compound; symmetry; method; shear modulus (VRH average) [GPa]; Hill Young's modulus EH [GPa]; C11 [GPa]; C12 [GPa]; C13 [GPa]; C33 [GPa]
NiPtAs2; P-3m1; SevenNet-0 (machine-learned potential); 15.04; 43.56; 178.5; 140.2; 102.3; 218.2